compound & symmetry & theory & net magnetic moment μ [μB per atom] \\
\hline
La2 Li1 N1 Te2 & Ibam, orthorhombic & DFT (PBE) & 0.00 \\